Computed values

At the rev-vdW-DF2 level, the reaction Ir(C2H4)2(Cp)* + O* → Ir(cyclo[CCHCHCHCH])(C2H4)2* + OH* on Ir(211) (remark: this method missed its lab check; an adsorbate's ring lies on the surface, and has nearly left its metal; the barrier may be too low, as DFT didn't follow the whole path; the barrier may be far too high, as the path may not begin at the reactant's lowest pose) shows an activation barrier with respect to the separately adsorbed reactants of 2.03 eV.

At the r2SCAN+rVV10 level, a Zr atom (bonded to 3 N and 5 C) of intact adsorbed ZrCp(NMe2)3 on clean Cu(111) (coverage 0.67 per nm²) shows a Zr-N bond distance of 2.15 angstrom, a minimum Zr–C bond length of 2.58 angstrom, a max. Zr-C bond distance of 2.61 angstrom and a z coordinate relative to the highest non-hydrogen atom of the slab without adsorbate of 3.0 angstrom.

At the r²SCAN level, a Zn atom (neighbours O at 1.91, 1.95 and 2.01 Å; nearest metal Zn at 2.84 Å; 1.88 Å from the defect) at an O vacancy with one H 2.8 Å away (charge 0; as H on metal; the missing O was bonded to 1 Ga and 3 Zn; the metals nearest to the vacant site are Zn at 1.9 Å, In at 2.2 Å, Zn at 2.6 Å, Zn at 2.7 Å and Zn at 3.1 Å) in InGaZnO4 quenched into the amorphous state at 3 K ps⁻¹ (remark: a learned potential made the glass; it may ionize in a larger cell; this form is never the stable one in HSE06) shows a s-projected atomic spin population (PAW sphere) of 0.052 electrons, a p-orbital spin population in the atom's PAW sphere of 0.041 electrons and an on-site d spin population (PAW sphere) of -0.001 electrons.

At the r²SCAN level, cleavage through a sheet of Ti on Mo sites in the (001) plane of MoSi2 [I4/mmm] (C11b structure, 2.44 Ti per nm² or 1 per 4 primitive cells of the plane, neutral cell, cut between atomic planes 1.33 Å apart, with Si outermost on both sides, with Ti in the crystal before cleaving) shows a Bader charge on Ti of 1.19 e, a nearest Ti–Si separation of 2.615 angstrom and an expansion perpendicular to the sheet of 0.04 angstrom.

According to RPBE//rev-vdW-DF2, the reaction Al(C2H5)* → Al* + C2H5* on Al/Cu-terminated θ-CuAl2(101) (remark: this method puts whole depositions too far uphill) has a surface reaction energy ΔE, each adsorbate in its own cell of 0.21 eV.

At the PBEsol level, perovskite RbTaO3 (stress-free, space group Amm2, pseudocubic axes a ≤ b ≤ c) (remark: the same calculation in r2SCAN+rVV10 missed its lab check; functionals disagree on whether it's polar; the cell is polar, so this may be a frozen ferroelectric's response; its symmetry isn't settled; one mode may be slightly unstable; the soft mode is very sensitive to the pseudopotentials) shows a fractional soft-mode contribution to ε_ion along b of 0.37 and a soft-mode share of the c-axis lattice permittivity of 0.37.

At the RPBE//rev-vdW-DF2 level, the dissociation of adsorbed CH3C(O)O into adsorbed CH3CO and O on Pt(111) (remark: not checked against measurements) shows a surface reaction energy ΔE, each adsorbate in its own cell of 0.93 eV.

At the r2SCAN-D4//ωB97X-D3(BJ) level, the gas-phase protolysis MoHCp(CO)3 + CH3OH → MoH(CH3O)(CO)3 + CpH (remark: the same calculation in ωB97M-V missed its lab check on transition metals' reaction enthalpies) shows an enthalpy of reaction at 298 K of 142.6 kJ mol⁻¹.

According to PBEsol on HSE06 geometries, a N–Ga defect pair (N(O)–Ga(Mg)) in MgO (magnesium monoxide) (charge +1, spin 1/2, about C2v symmetry, nucleus: N with 1 Ga at 1.99 Å and 5 Mg at 2.17 to 2.22 Å, part of the defect and with the most spin) has a ¹⁴N isotropic hyperfine coupling constant of 13.2 MHz, an axial part b of the ¹⁴N hyperfine interaction (A∥ = a_iso + 2b) of 30.7 MHz, a ¹⁴N nuclear quadrupole coupling constant of 5.09 MHz and a Voronoi atomic spin population ρ of 0.670 electrons.

According to r2SCAN+rVV10//rev-vdW-DF2, gaseous AgC5F6HN2 in the saturated vapor over solid Ag3(C5HF6N2)3 (C5HF6N2 has SMILES FC(F)(F)c1cc(C(F)(F)F)[n-]n1) (molecular crystal, space group P-1, 2 formula units per primitive cell, an ordered model of a disordered crystal) (remark: the same calculation in rev-vdW-DF2 missed its lab check on differences between like compounds; melting and decomposition are ignored; a very soft mode may overstate the entropy and pressure) has a mole fraction x at the 1 Torr vapor-pressure temperature of 1.1e-10.

According to r²SCAN, a Bi atom occupying a La lattice site (Bi(La)) in rhombohedral lanthanum aluminum oxide has a shortest Bi–O separation, defect charge 0 of 2.41 angstrom, a Bi displacement from the ideal lattice site, charge state 0 of 0.08 angstrom, a shortest Bi–O separation, defect charge -1 of 2.47 angstrom and a Bi displacement from the ideal lattice site, charge state -1 of 0.01 angstrom.

According to r2SCAN+rVV10, a Cl atom (in Cl3W; bonded to W, and to Al of the surface; one of 3 alike) of the adsorbed product of the step WCl4* → WCl3* + Cl* (earlier: WCl5 dissociates at its bond to Cl) on clean Al(111) (coverage 0.91 per nm²) (remark: the product may have lower forms) has a Cl-W bond distance of 2.61 angstrom, an adsorbate–substrate bond distance d(Cl–Al) of 2.23 angstrom and a z coordinate relative to the highest non-hydrogen atom of the slab without adsorbate of 3.3 angstrom.

According to HSE06-D3(BJ)//r2SCAN+rVV10, the etch step H(g) → H (on the site's own Si), with the surface's N-Si parted (the first reaction of H• near the Si-N back bond (to *NH) of (*N)2(*NH)SiF) on β-Si3N4(0001) with 6.0 F and 6.0 NH per nm² (1.50 nm² cell) (remark: one edge is a state of the slab's back; the saddle may be that of another motion) has a computed E_gap (thin slab, incl. surface states, TS) of 1.07 eV.

According to HISS, a Li–C defect pair (Li(i)–C(O)) in alpha-quartz silicon(IV) oxide [P3_221, trigonal] (net spin 2 μB at charge +1 and 1 μB at charge 0, in a metastable form at charge 0) (remark: the pair isn't bound at some charges; such values missed their lab check) has a classical (Franck-Condon) emission energy for radiative electron capture at charge +1 of 3.33 eV, an E_opt (vertical), electron photoionization to the conduction band from charge 0 of 6.10 eV, a vertical transition energy for radiative hole capture, initial charge state 0 of 2.87 eV and a vertical optical ionization energy, hole to the valence band, initial charge state +1 of 5.65 eV.

At the rev-vdW-DF2 level, HCOOH* → CHOH* + O* on Ru(0001) with 3.1 nm⁻² of preadsorbed N,N'-dimethylacetamidinate (1.59 nm² cell, Me-amd: N,N'-dimethylacetamidinate) shows a transition-state O–C bond length for the bond being broken of 1.95 angstrom, a transition-state imaginary-mode wavenumber with immobile slab atoms, sign dropped of 434 cm^-1, a net atomic Bader charges summed over the adsorbate in the transition state of -0.90 e and a zero-point energy contribution to the forward activation barrier of -0.05 eV.

At the PBEsol ΔSCF on r2SCAN+rVV10 geometries level, a surface F atom (bonded to Hf; 0.5 Å below the adsorbate-free surface's top heavy atom) beside intact adsorbed BF3 on fluorinated (-111) face of monoclinic-phase HfO2 carrying 18.3 fluorine atoms per square nanometer (coverage 0.76 per nm²) (remark: its lab check passed, but had no case like this; the surface is metastable, as it has a lower form; a bond of the surface opens) shows a BE(F 1s) relative to E_vac of the surface prior to adsorption (single-line experimental calibration) of 691.06 eV.

At the r²SCAN level, a Sb atom occupying a La lattice site (Sb(La)) in A-lanthanum(III) oxide (net spin 1 μB at charge +1 and 0 μB at charge 0) (remark: one charge is never the lowest (negative U); such values missed their lab check) shows a Franck–Condon energy EFC in final charge state +1, from the ground-state geometry of initial charge state 0 of 0.93 eV, a mean number of phonons emitted (Huang–Rhys factor) on relaxing in charge state +1 from the charge 0 geometry of 24, an effective phonon energy at charge +1, +1/0 configuration coordinate of 32 meV, a Franck–Condon energy EFC in final charge state 0, from the ground-state geometry of initial charge state +1 of 1.10 eV, a mean number of phonons emitted (Huang–Rhys factor) on relaxing in charge state 0 from the charge +1 geometry of 29 and an effective phonon energy at charge 0, +1/0 configuration coordinate of 32 meV.

At the r²SCAN level, a Ga atom (bonded to 4 O; 3.74 Å from the defect) at an O vacancy (charge +2; the missing O was bonded to 3 In; nearest metals In at 1.8 Å, In at 2.1 Å, In at 2.5 Å, In at 3.3 Å and Ga at 3.3 Å) in amorphous In-Ga oxide (In:Ga = 2:1) (remark: not checked against measurements; a learned potential made the glass; includes a lasting rearrangement of the glass; without the cell's charged background, about 0.2 eV higher per unit of positive charge; with the core hole its sign may differ) shows an initial-state Ga 1s core-level binding energy shift relative to the Ga average in the defect-free film of -0.15 eV and an initial-state Ga 1s core-level shift (CLS) from the same atom's binding energy in the pristine structure of -0.15 eV.

At the r2SCAN+rVV10 level, an α-In2Se3-type monolayer of Ga2Te3 (lowest form kept from a search in a 1×2 cell, on the polar form's lattice, space group P1) (remark: not checked against measurements; the gap closes away from the polar form, so it's sensitive to the k-mesh; the polar form is unstable; only roughly relaxed, and may have returned to the polar or another known form) shows an E − E_polar of -158.00 meV per 5-atom cell.

According to rev-vdW-DF2, SiH4 adsorbed on Si-terminated tetragonal WSi2(112) precovered with 14.5 Si per nm² (1.24 nm² cell) (remark: the surface itself rearranges; the layer rearranges into a lower form than its reference; an adsorbed state may be short-lived; the search may have missed a lower arrangement of the layer) has a longest Si-H bond length in the adsorbate of 1.50 angstrom.

At the ωB97M-V with measured sublimation enthalpies and rev-vdW-DF2's formation energy of the solid level, the reaction TiF4(g) + 7/2 SiCl4(g) + 15/2 H2(g) → TiSi2(s) + SiHF3(g) + 1/2 SiF2(g) + 14 HCl(g) (remark: this method missed its lab check) shows a reaction enthalpy at 298 K of 9.45 eV.

According to r2SCAN+rVV10, a short-circuited Al(001)/BaTiO3(001)/Al(001) capacitor with a tetragonal P4mm film (16 cation planes thick, ending in TiO2 below and BaO above, fcc Al strained to fit the film, started as one domain, polarized toward the top interface, polarity named as it started, planes counted from the interface that the polarization points away from) (remark: not checked against measurements; the film split into two opposed domains, so its polarization and field are only means; an electrode reconstructed) has a mean cation Bader charge q_Bader in cation plane 1 of 2.02 e, a mean cation Bader charge q_Bader in cation plane 2 of 1.56 e, a mean cation Bader charge q_Bader in cation plane 3 of 2.26 e, a mean cation Bader charge q_Bader in cation plane 4 of 1.56 e, a mean cation Bader charge q_Bader in cation plane 5 of 2.27 e and a mean cation Bader charge q_Bader in cation plane 6 of 1.56 e.

According to PBEsol on rescaled r2SCAN geometries, a free-standing 1.28 nm diameter [110] nanowire of HfN [Fm-3m] (36 atoms per repeat, as Hf18N18) (remark: this method missed its lab check on elements' work functions) has a WF of 3.71 eV.

At the HSE06 on r2SCAN geometries level, F-43m 3C-SiC with Ti impurities filling 3.12% of the C sites (N_Ti = 1.5×10²¹ cm⁻³) (periodic array of neutral dopants, at the undoped r2SCAN lattice, site symmetry 3m, no spin-orbit coupling) (remark: not checked against measurements) shows an EV(doped) − EV(undoped) with the host cores aligned of -0.250 eV, a spectral weight PKm(k) of the valence band edge state of 76 % and a Ti-projected weight of the valence-band edge of 4.3 %.

According to r2SCAN on PBEsol geometries, substitutional Sb on the Nb site at the 1/2⟨111⟩ edge dislocation in Nb (columbium) [Im-3m, cubic] (Burgers vector 1/2⟨111⟩, line along ⟨112⟩, glide plane (110), one defect per 8.0 Å of line) (remark: this method missed its lab check in other metals) has an Eb to the dislocation, positive if attractive of 0.00 eV.

According to r2SCAN+rVV10, a gain peak (mostly the rock of CH3 bonded to N; the 4th highest in wavenumber of 4 such) in the infrared difference spectrum (after less before, reacting groups only, field normal to the surface, 20 cm-1 line width) of the step Hf(NMe2)4 → Hf(NMe2)3* + NMe2* on clean GaN(10-10) (1.0 nm² cell) (remark: the product may have lower forms) has a vibrational frequency in the harmonic approximation of 1072 cm^-1.

According to rev-vdW-DF2, an ordered monolayer of the carboxylic acid C13H26O2 (R-COOH → RCOO* + ½ H2, R = dodecyl) on bare TiC(100) (remark: this kind of calculation missed its lab check) has a molecular areal density of lowest energy per molecule (candidates 3.57, 4.29 and 5.36) of 4.29 molecules/nm².

According to r2SCAN+rVV10, EtOH adsorbed on AlN(0001), with OH on three in four of the top Al atoms and H2O on the rest (coverage 1.00 per nm², intact) (remark: the slab has an unscreened polarization field; the surface is metastable, as it has a lower form) has a deformation energy of the surface of 0.33 eV, an adsorbate deformation energy of 0.06 eV, an adsorbate-surface interaction energy E_int at the adsorbed geometry of -1.21 eV and an Ec^nl contribution to E_ads of -0.20 eV.

At the r2SCAN+rVV10 level, the band of the symmetric N-C stretch of CH3 bonded to N (the higher in wavenumber of 2 such; 3 modes per cell) at the reacting site after the step Hf(NMe2)4 → Hf(NMe2)3* + NMe2* on bare Ge(100), with buckled dimers (p(2×2)) (1.3 nm² cell) (remark: not checked against measurements; the product may have lower forms) shows an IR intensity per cell with the field normal to the surface of 48 km/mol.

At the RPBE-D3//r2SCAN+rVV10 level, CHF3/Si0.5Ge0.5(100) with OH bonded to the dimer Si and H bonded to the dimer Ge, alternating from side to side along the row (coverage 0.82 per nm², intact) (remark: not checked against measurements; one random arrangement of the alloy) shows a binding energy to the surface (negative if bound) of -0.22 eV.

At the ωB97M-V//r2SCAN+rVV10 level, the reaction Al* + 3 F* + 2 HNMe2(g) → Al vacancy + AlF(NMe2)2(g) + 2 HF(g) at a top Al atom (originally bonded to 5 F) on α-AlF3(11-20) (1.39 nm² cell) (remark: r2SCAN+rVV10 missed its lab check on which materials etch) shows a ΔE_rxn per atom removed (overall reaction) of 6.01 eV.

According to HSE06, a Si vacancy near the interface of Si2N2O on Si(001) (2.3 Å into the Si from interface 1, at a site bonded to 4 Si, Fermi level at the VBM of Si, against Si) (remark: one site in one model; includes a wider rearrangement of the stack; not converged with the cell's size; not checked against measurements) has a ΔEf, charge state +2 of 2.27 eV.